Calculated properties

Within MS2, B3 MgO (remark: doubtful: it includes the strain energy of another functional's geometry) is found to have a ΔEf of -2.75 eV per atom. Experiment gives MgO (fcc, Fm-3m) a formation enthalpy of -143.84 kcal/mol (298 K).
Within SevenNet-0 (machine-learned potential), ordered Al0.75In0.25P (P-43m) is found to have a ΔEf of -0.54 eV per atom.
CoNi3Ag4Cu8 (P3m1) was studied in DFT-r2SCAN, where its ΔEf equals 0.19 eV per atom.
Within DFT (LDA), TiSnS4 (Imma) is found to have a ΔEf of -0.97 eV per atom.
Within PET-MAD-S 1.6 (machine-learned potential), Ta2CN (Imm2) is found to have a ΔEf of -0.90 eV per atom.
Within DFT-r2SCAN, ordered Mg0.25Cd0.25Zn0.5S (Cm) is found to have a ΔEf of -1.08 eV per atom.
Within MACE-MPA-0+D3(BJ) (machine-learned potential), Bi4Sb4S6TeSe5 (Pm) is found to have a ΔEf of -0.38 eV per atom.
Ga3SbAs2 (P3m1) was studied in PBE+D3(BJ) (remark: doubtful: it includes the strain energy of another functional's geometry), where its ΔEf equals -0.22 eV per atom.